{"formula": "orthorhombic Sr2Pd2Ga", "sg": "Immm, no. 71", "xc": "r2SCAN meta-GGA", "elastic constant (C44) [GPa]": 18.4, "elastic constant (C55) [GPa]": 18.9, "elastic constant (C66) [GPa]": 34.7}
{"formula": "orthorhombic RbNb3O8", "sg": "Pmmn, no. 59", "xc": "r2SCAN meta-GGA", "electrons per atom (filled shells, Rb 4p)": 6.0, "band centre from the valence band top (filled shells, Rb 4p) [eV]": -8.18, "electrons per atom (filled shells, Nb 4d)": 2.5, "band centre from the valence band top (filled shells, Nb 4d) [eV]": -3.22, "electrons per atom (filled shells, O 2p)": 4.8, "band centre from the valence band top (filled shells, O 2p) [eV]": -2.01}
{"formula": "tetragonal Mg4GaSn2", "sg": "I4/mmm, no. 139", "xc": "r2SCAN meta-GGA", "calculated band gap with spin-orbit coupling [eV]": 0.00}
{"formula": "cubic Y3SnB", "sg": "Pm-3m, no. 221", "xc": "r2SCAN meta-GGA", "mean Bader basin volume (Y) [Å³]": 17.8, "mean Bader basin volume (Sn) [Å³]": 49.8, "mean Bader basin volume (B) [Å³]": 23.2}